Computed values

When the elementary step *SiCl3N(C(CH3)(NCH(CH3)2))(CH(CH3)2) → *iPr-amd + *SiCl3 on NiSi(111) (Ni/Si-terminated) (iPr-amd: N,N'-diisopropylacetamidinate) is calculated with r2SCAN+rVV10//rev-vdW-DF2 (remark: not checked against measurements; a lower, chelated state may have been missed), the energy change of the surface reaction, each species adsorbed on its own is -1.79 eV.
When the reaction O-H* + ZnEt2 → O-ZnEt* + C2H6 (first ligand exchange) on hydroxylated anatase TiO2(001), with 4.7 terminal OH per nm² (1.28 nm² cell) is calculated with transition-state theory on rev-vdW-DF2//r2SCAN+rVV10 (remark: r2SCAN+rVV10 missed its lab check on barriers), the log10[k(100 °C)/s⁻¹], starting from the adsorbed state is 9.6, the log10[k(200 °C)/s⁻¹], starting from the adsorbed state is 10.2, the log10[k(300 °C)/s⁻¹], starting from the adsorbed state is 10.5 and the log10[k(400 °C)/s⁻¹], starting from the adsorbed state is 10.8.
When B19 AuCd (space group Pmma) (r2SCAN structure, axes b < a < c) is calculated with r2SCAN + Boltzmann transport with a constant mean free path (remark: this method missed its lab check; the mean Hall coefficient's sign depends on the scattering that is assumed), the ordinary Hall coefficient R0 at 295 K in a weak field parallel to a (negative for electron-like carriers) is 0.570 ×10⁻¹⁰ m³/C, the low-field Hall coefficient R0 for H ∥ b at T = 295 K is -0.269 ×10⁻¹⁰ m³/C, the ordinary weak-field Hall coefficient at 295 K with the field along the c axis (negative for electron-like carriers) is 0.429 ×10⁻¹⁰ m³/C and the directionally averaged low-field Hall coefficient R0 at T = 295 K is 0.243 ×10⁻¹⁰ m³/C.
When RuO4 adsorbed on a full inhibitor layer of acetic acid (bound by AcOH → C2H3O2* + ½ H2; 7.6 per nm²) on bare Ru(0001) surface (surface cell area 1.57 nm²) is calculated with rev-vdW-DF2//r2SCAN+rVV10 (remark: not checked against measurements; the adsorbed precursor is ionized, so this holds only at about one per cell), the energy change on adsorption of the intact molecule (negative if bound) is -1.04 eV.